NaLiGeTeO6 (R3, No. 146) / B3LYP (remark: doubtful: it includes the strain energy of another functional's geometry) / ΔH_mix relative to Na2GeTeO6 (R3) and Li2GeTeO6 (R3) 4.841 meV per atom
δ-MoN (P6_3mc, No. 186), oxygen dopant on a nitrogen site (site 2 of 2), on 1 of 16 sublattice sites / PBEsol / N(E) within ~0.4 eV of E_F 0.381 states/eV per atom
In2Al2N3As (Pm), O substituting for N (site 1 of 3), 16.7% O / r2SCAN / lattice parameter a 5.518 Å / unit-cell parameter b 3.527 Å / unit cell dimension c 6.420 Å / average of the 2 shortest interatomic distances from the doping site 1.803 Å / per-atom volume change ΔV/V_0 1.435 %
Au4CoCuSn2 (I4mm) / SevenNet-l3i5 (machine-learned potential) (remark: doubtful: the cell and its end members may not have kept one structure) / ΔH_mix relative to Au2CuSn (P4mm) and Au2CoSn (P4mm) 1.068 meV per atom
PtMoSe3Te (P3m1, No. 156) / SCAN / N(E) within ~0.4 eV of E_F 0.421 states/eV per atom
SiGe (P3m1, No. 156), arsenic dopant on a germanium site (site 2 of 6), on 1 of 18 sublattice sites / PET-OMat-S+D3(BJ) (machine-learned potential) / substitutional energy 0.32 eV
GaP / LDA / calculated electronic band gap 1.47 eV; vs observed: band gap 2.24 eV (sphalerite, 298 K)
PbO (P4/nmm, No. 129), two-dimensional crystal, layer count 1 / rVV10 / IP 4.75 eV
CO2 (P3_121, No. 152), (0001) facet, 7.7 Å thick film / PBE / surface energy -1.08 J m-2
BN (P-6m2), sheet, 1 layer / LDA (remark: doubtful: it includes the strain energy of another functional's geometry) / cleavage energy 0.16 J m-2
NbTiO4 (I-4m2, No. 119), (100) facet, 5.9 Å thick film / revPBE / N(E) within ~0.2 eV of E_F 0.339 states/eV per atom / near-E_F spin polarization 25.38 % / highest spin magnetic moment among all atomic sites 0.266 μ_B
AuGa (Pnma), (001) surface, 9.5 Å film / PBE / calculated electronic band gap 0.00 eV; vs observed: bulk AuGa (B31, Pnma): band gap 0 eV (a metal, no gap)
In2Ga2AlP5 (Cm, No. 8), neutral aluminum-on-phosphorus antisite defect (next to 4 In), simulation box of 30 atoms / PBE / average outward displacement of the defect's nearest neighbors 0.064 Å / largest displacement of a host atom 0.238 Å
rock-salt BaS (Fm-3m), P substituting for S, 1 in 16 / PBEsol (remark: doubtful) / total spin magnetic moment of the cell 0.999 μ_B
FeNiB2 (P2_1/m, No. 11), (010) facet, 7.5 Å thick film / PBEsol (remark: doubtful) / surface energy 3.30 J m-2
3R-CuInO2, (11-20) facet, 5.0 Å thick film / MACE-MPA-0+D3(BJ) (machine-learned potential) / surface energy 1.16 J m-2
Mo3ReS4Se4 (Pm), Br substituting for S (site 2 of 4), 12.5% Br / PBE+D3(BJ) / N(E) within ~0.4 eV of E_F 0.188 states/eV per atom
MnCoBi3Sb (Pm) / SevenNet-l3i5 (machine-learned potential) (remark: doubtful: it relaxed to a cell whose proportions differ from the given one's by over 8%) / mean atomic volume 24.1 Å^3/atom
Co3Al2GeO8 (Imm2) / PBEsol (remark: doubtful) / N(E) within ~0.4 eV of E_F 0.429 states/eV per atom / near-E_F spin polarization -4.58 %
Zr2Ti3N5 (C2/m, No. 12), neutral missing zirconium atom, 30-atom cell, chemical potentials of the pure elements / r2SCAN / E_form 2.54 eV
beta-Ga2Se3 (Cc, No. 9), neutral missing selenium atom (site 3 of 3), Se-rich environment, 30 atoms per supercell / SevenNet-l3i5 (machine-learned potential) / E_form 2.41 eV
CoPtAl2 (P4/mmm, No. 123), (110) facet, 6.4 Å thick film / LDA / N(E) within ~0.2 eV of E_F 0.543 states/eV per atom / highest spin magnetic moment among all atomic sites 0.002 μ_B
WMo2Si6 (C222, No. 21) / MACE-MPA-0 (machine-learned potential) (remark: without LO-TO splitting) / highest phonon wavenumber at q = 0 (without LO–TO splitting) 427 cm-1
stishovite (SiO2) (P42/mnm), (001) surface, 6.7 Å film / PBEsol / surface energy 2.99 J m-2; vs observed: SiO2 (phase not stated): mean surface energy 0.307 J/m² (silica)